Computed values

LC-ωPBE-D3(BJ)/SMD//B3LYP-D4 predicts that the aqueous oxidation of the Si-H bond of SiH(CH3)2-H (a cluster model of hydrogen-rich SiC or SiCO) by HO2⁻ (+3 explicit H2O, 1 M etchant, 1-step oxidation) (remark: this method missed its lab check) has a Gibbs energy of activation at 25 °C taken as the largest increase from the reactants or any preceding minimum of 112.5 kJ mol⁻¹ and a log10 of the reaction rate per bond in 1/s from the Eyring equation at 25 °C with 1 M etchant of -6.9. PBE0-D3(BJ)/SMD//B3LYP-D4 predicts that the aqueous reaction Si(NH2)3-NH2 + HF2⁻ (Si–N scission, SiN_x cluster model) (6 additional explicit water molecules, 1 M etchant, associative pathway, not the lowest path found) (remark: this method missed its lab check; ωB97M-V's Si-N barriers are far below those from measured etch rates) has a Gibbs energy of activation at 25 °C taken as the largest increase from the reactants or any preceding minimum of 27.6 kJ mol⁻¹.